Calculated properties

| crystal | system | theory | remark | result |
|---|---|---|---|---|
| bare W(110) surface | reaction Ru(EtCp)2 → C14H17Ru* + H* (by C-H scission; Ru(EtCp)2 = bis(ethylcyclopentadienyl)ruthenium) at a full inhibitor layer of butanethiol (bound by BuSH → C4H9S* + ½ H2; 6.1 per nm²), 1.48 nm² periodic slab model | r2SCAN+rVV10 | not checked against measurements; from a constrained structure, not a true saddle | E_TS relative to the separated reactants 5.48 eV; activation energy from the adsorbed state 5.93 eV; TS energy on the inhibited surface relative to that on the uninhibited surface, each at its best site 9.50 eV |
| bare Pt(111) surface | reaction HfCl4 → HfCl3* + Cl* at a full inhibitor layer of pyridine (bound by pyridine → C5H4N* + ½ H2; 4.2 per nm²), 1.67 nm² periodic slab model | optB88-vdW//r2SCAN+rVV10 | not checked against measurements; the inhibitors move aside, over an unknown barrier | E_TS relative to the separated reactants 1.23 eV; activation energy from the adsorbed state 1.83 eV; TS energy on the inhibited surface relative to that on the uninhibited surface, each at its best site 2.45 eV; reaction energy to the adsorbed products, relative to the separated reactants 1.23 eV |
| amorphous HfO2 with 6.7 OH per nm² | reaction MoCl5 → MoCl4* + Cl* at a full inhibitor layer of acetylacetone (enol) (bound by Hacac + OH* → C5H7O2* + H2O; 3.3 per nm²), 1.19 nm² cell | rev-vdW-DF2//r2SCAN+rVV10 | not checked against measurements; one patch of a glass that a learned potential made; the top may be a constrained point on the way into the layer; the top of the way in, as none of the reaction's own was located | E_TS relative to the separated reactants 1.53 eV; TS energy on the inhibited surface relative to that on the uninhibited surface, each at its best site 3.69 eV |
| bare Mo(110) surface | reaction MoF6 → MoF4* + F* + F* at a full inhibitor layer of aniline (bound by aniline → C6H6N* + ½ H2; 2.6 per nm²), 1.54 nm² periodic slab model | r2SCAN+rVV10 | not checked against measurements; the inhibitors move aside, over an unknown barrier | E_TS relative to the separated reactants -1.29 eV; reaction energy to the adsorbed products, relative to the separated reactants -2.62 eV |